Calculated properties

an isolated pair of neutral Na and Sc atoms, lowest electronic state found, positive if the Sc end is positive by scalar-relativistic r²SCAN → dipole moment at a separation of 0.125 Å -1.28 D, dipole moment at a separation of 0.15 Å -1.44 D, dipole moment at a separation of 0.2 Å -0.77 D, dipole moment at a separation of 0.25 Å 2.74 D, dipole moment at a separation of 0.3 Å 2.84 D, dipole moment at a separation of 0.35 Å 2.92 D
gaseous ZnMe2(NH3), name: amminedimethylzinc by ωB97M-V without VV10//ωB97X-D3(BJ) → μ 3.92 D
gaseous Mo(C2H4)(CO)4, name: tetracarbonyl(ethylene)molybdenum by ωB97M-V without VV10//ωB97X-D3(BJ) → μ 3.79 D
gaseous NbO(OH)2, name: dihydroxooxoniobium by ωB97M-V without VV10//ωB97X-D3(BJ) → μ 1.35 D
gaseous NbCl5(OH2), name: aquapentachloroniobium by ωB97M-V without VV10//ωB97X-D3(BJ) → μ 2.82 D
an isolated pair of neutral Cl and I atoms, lowest electronic state found, positive if the I end is positive by scalar-relativistic r²SCAN → dipole moment at a separation of 1.2 Å -2.17 D, dipole moment at a separation of 1.3 Å -2.03 D, dipole moment at a separation of 1.4 Å -1.76 D, dipole moment at a separation of 1.5 Å -1.43 D, dipole moment at a separation of 1.6 Å -1.08 D, dipole moment at a separation of 1.8 Å -0.40 D
gaseous RuMe4, name: tetramethylruthenium by ωB97M-V without VV10//ωB97X-D3(BJ) → μ 0.00 D
gaseous LaI2 by PBE0-D3(BJ) → electric dipole moment 5.31 D, HOMO level -4.50 eV, computed energy difference between the LUMO and the HOMO 2.18 eV, zero-point energy (ZPE) 2.3 kJ mol⁻¹, S° at T = 298 K 353 J/(mol K), harmonic wavenumber of the strongest infrared band 188 cm-1